Computed values

According to PBEsol on rescaled r2SCAN geometries, B bound to a monovacancy in Au (space group Fm-3m) (B next to 5 Au, including the vacancy's formation, B taken from α-rhombohedral B) (remark: not checked against measurements) has an energy of solution ΔE_sol (ZPE not included) of 2.12 eV.
At the optB86b-vdW on r2SCAN geometries level, Si on Zr's site in ZrB2 (space group P6/mmm) (rich limits set by the pure elements or spontaneous vacancies, ignoring other compounds) (remark: not checked against measurements; may not be converged with the cell's size) shows a solution energy of Si under Zr-rich conditions, relative to bulk Si of 6.03 eV and a solution energy of Si under B-rich conditions, relative to bulk Si of 2.87 eV.
According to optB86b-vdW on r2SCAN geometries, the point defect Ga_Si in WSi2 (space group I4/mmm) (remark: not checked against measurements; may not be converged with the cell's size) has a Ga impurity formation energy, referenced to bulk Ga and bulk Si of 0.41 eV.
At the r2SCAN meta-GGA level, interstitial P in WC (space group P-6m2) (most stable site, P takes a site of C and pushes that atom out, P next to 6 W and 9 C, host C displaced off the lattice sites, P taken from P2 gas) (remark: not checked against measurements; the small cell strains the interstitial, raising its energy) shows an energy of solution ΔE_sol (ZPE not included) of 5.06 eV and a solution energy E_sol including zero-point energy of 5.13 eV.
According to r2SCAN meta-GGA, one S atom captured by the Zr monovacancy in ZrN (space group Fm-3m) (S next to 1 N, including the vacancy's formation, S taken from H2S with release of H2, removed Zr referred to the pure element) (remark: not checked against measurements) has an energy of solution ΔE_sol (ZPE not included) of 5.98 eV and a solution energy E_sol including zero-point energy of 5.90 eV.
According to r2SCAN meta-GGA, the point defect Co_i in IrSi (space group Pnma) (remark: not checked against measurements) has a Co defect formation energy (reference: elemental bulk Co) of 1.07 eV.
At the RPBE on r2SCAN geometries level, the point defect Ge_Si in Ni2Si (space group Pnma) (rich limits set by the pure elements or spontaneous vacancies, ignoring other compounds) (remark: not checked against measurements) shows a solution energy of Ge under Ni-rich conditions, relative to bulk Ge of -0.76 eV and a solution energy of Ge under Si-rich conditions, relative to bulk Ge of 0.78 eV.
At the RPBE on r2SCAN geometries level, the point defect Sb_Al in Al (space group Fm-3m) (remark: not checked against measurements) shows a Sb defect formation energy (reference: elemental bulk Sb) of 1.16 eV.